PBEsol run on Ba₃In₂O₆ (I4/mmm), (101) slab, 12.4 Å thick film finished: ionization energy = 4.5 eV
PBEsol run on RuIr₂NiAl₄ (R3̄m), Fe dopant on an Al site (FeAl) (next to 4 Ir, 1 Ni and 3 Ru), 25% Fe substitution finished: density of states within about 0.4 eV of the Fermi energy = 0.523 states/eV per atom, spin polarisation of the electronic states near the Fermi level = -23.18 %, total spin moment m_s of the cell = 3.982 μ_B, largest atomic spin magnetic moment = 2.974 μ_B
PBEsol run on ScGa3Al2N6 (Cm) finished: electron band mass = 0.25 m_e
PBEsol run on Zn₅S₂Se₂Te (Imm2), (100) slab, 6.0 Å thick film finished: ionization energy = 5.2 eV
PBE+U run on CrOCl, 2D sheet finished: electron affinity (EA) = 5.0 eV
PBEsol run on Mn₂Fe₃, (001) surface slab, ~13 Å thick ({310} of the parent cubic lattice), outermost Mn replaced by Co finished: density of states within about 0.2 eV of the Fermi energy = 1.203 states/eV per atom, spin polarisation of the electronic states near the Fermi level = 21.60 %, largest atomic spin magnetic moment = 2.669 μ_B
PBEsol run on AuGa2 (Fm-3m), (111) surface, 14.1 Å film finished: average nearest-neighbor distance ⟨d_NN⟩ = 2.619 Å, vertical distance between the film's topmost and bottommost nuclei = 12.08 Å, minimum atomic pair distance r_min = 2.596 Å
HSEsol run on rock-salt YbS, (001) slab, 17.0 Å thick film (remark: 4f levels left out) finished: electron affinity (EA) = 3.0 eV
PBE+D3 run on CuZn (R3̄m), (112̄0) slab, 5.3 Å thick film finished: work function φ = 4.3 eV
LDA run on double perovskite LiSr₂ReO₆ (I4/m) finished: E_f = -2.9 eV per atom
PBEsol run on ordered Hf₀.₇₅Zr₀.₂₅O₂ (P4̄m2), neutral missing Zr atom (VZr), 48-atom supercell, referenced to the pure elements (remark: doubtful) finished: formation energy = 17.4 eV
r2SCAN run on YAl₅N₆ (P2/m) finished: average nearest-neighbor distance around Al (CN = 6) = 2.082 Å
r2SCAN run on Ni₂GeO₄ (I4₁/amd) finished: calculated largest spacing between adjacent energy levels near the Fermi level = 2.156 eV, calculated energy gap between occupied and unoccupied states = 2.156 eV
PBEsol run on ordered Ge₀.₅Si₀.₅O₂ (I4₁md), (110) slab, 4.3 Å thick film finished: average nearest-neighbor distance ⟨d_NN⟩ = 1.743 Å, vertical distance between the film's topmost and bottommost nuclei = 4.014 Å, minimum atomic pair distance r_min = 1.705 Å
LDA run on 3R-MoS₂, 2D sheet, 2 layers thick (remark: doubtful) finished: electron affinity (EA) = 4.4 eV; vs measured: MoS2 (P63/mmc): electron affinity = 4 eV
r²SCAN+D3(BJ) run on PtSeTe (P3m1), neutral missing Te atom (VTe), 27-atom supercell finished: average displacement of first-nearest-neighbor atoms away from the defect site = 0.032 Å, greatest distance moved by any host atom = 0.120 Å
PBEsol run on Ba₂N (R3̄m), (112̄0) slab, 7.8 Å thick film finished: work function φ = 2.0 eV
PBE run on ordered Hf₀.₅Zr₀.₅Se₂ (P2₁/m), (010) slab, 5.9 Å thick film finished: electron affinity (EA) = 4.4 eV
PBEsol run on HfSiC₂ (R3m) finished: calculated lowest direct bandgap = 1.203 eV
PBEsol run on WMo₂ (Fmmm) finished: V/N = 15 Å3/atom
PBEsol run on BaSrBiCl (P4/mmm), (110) slab, 9.9 Å thick film finished: ionization energy = 3.2 eV
PBE run on ordered Ti₀.₅Zr₀.₅N (R3̄m), neutral Ti antisite on the Zr site (TiZr), 28-atom supercell finished: average displacement of first-nearest-neighbor atoms away from the defect site = -0.049 Å, greatest distance moved by any host atom = 0.051 Å
PBE run on HfGeO₄ (Cmmm), (100) slab, 9.8 Å thick film finished: calculated band-gap energy = 0.8 eV
PBEsol run on trigonal Se (P3₂21), neutral Li at an interstitial site (Liᵢ), 27-atom supercell, referenced to the pure elements finished: formation energy = -0.5 eV
r2SCAN run on Mg₂Fe₂Cl₂I₅Br, 2D sheet (remark: doubtful) finished: calculated band-gap energy = 0.5 eV
PET-OMat-S (machine-learned potential) run on HfMoN₂ (P6̄m2) finished: elastic modulus C44 = 118.8 GPa, VRH Poisson's ratio = 0.310, longitudinal sound velocity v_l (polycrystalline) = 6.227 km s⁻¹, transverse sound velocity v_t of the polycrystalline aggregate = 3.270 km s⁻¹, elastic Debye temperature θ_D = 493.4 K
PBE+SOC run on PbSn (Pmma), (100) slab, 9.5 Å thick film (remark: doubtful: it includes the strain energy of another functional's geometry) finished: surface energy σ = 0.4 J/m^2
r2SCAN run on AlN (F-43m) (remark: doubtful: it includes the strain energy of another functional's geometry) finished: E_f = -1.7 eV per atom; vs measured: AlN (wurtzite, P63mc): formation enthalpy = -318.4 kJ/mol (300 K)
rev-vdW-DF2 run on CoSO (P3m1), 2D sheet, 2 layers thick finished: average nearest-neighbor distance ⟨d_NN⟩ = 2.023 Å, separation of the outermost nuclei along the surface normal = 6.849 Å, mean spacing of neighbouring layers = 4.629 Å
PBE run on vacancy-ordered double perovskite Cs₂WCl₆, (111) slab, 12.2 Å thick film finished: average nearest-neighbor distance ⟨d_NN⟩ = 2.678 Å, vertical distance between the film's topmost and bottommost nuclei = 8.899 Å, minimum atomic pair distance r_min = 2.385 Å
PBE run on Cd₅SSe₂Te₂ (Cm) finished: V/N = 31 Å3/atom
PBEsol run on GeZrO₄ (Cmmm), (100) slab, 13.2 Å thick film (remark: doubtful: it includes the strain energy of another functional's geometry) finished: surface energy σ = 0.9 J/m^2